DFT results

At the r2SCAN+rVV10 level, the removal of one surface atom as GeCl(g) on (2×1)-reconstructed Ge(100) with one H on every dimer atom after H→Cl exchange of 3.1 per nm² (1.28 nm² supercell) (remark: not checked against measurements; an upper bound) shows a minimum removal energy over the sites sampled, any ligands coming from the surface of 5.08 eV.
At the rev-vdW-DF2//r2SCAN+rVV10 level, the removal of one surface atom as AuCl(g) on clean Au(111) surface after uptake of 3.4 Cl atoms/nm² (0.87 nm² supercell) (remark: not checked against measurements; an upper bound) shows a minimum removal energy over the sites sampled, any ligands coming from the surface of 3.15 eV.